With DFT-LDA, we obtain for YScAl2 (P4/mmm) (remark: doubtful: it includes the strain energy of another functional's geometry) an alloy formation enthalpy from the Pm-3m parent compounds YAl and ScAl of 37.48 meV atom⁻¹. Calculations on YSc3Al4 (Im-3m) with DFT-LDA (remark: doubtful: it includes the strain energy of another functional's geometry) yield an alloy formation enthalpy from the Pm-3m parent compounds YAl and ScAl of 30.78 meV atom⁻¹. Calculations on Y3ScAl4 (Im-3m) with HSE03 (remark: doubtful: it includes the strain energy of another functional's geometry) yield an alloy formation enthalpy from the Pm-3m parent compounds YAl and ScAl of 24.87 meV atom⁻¹.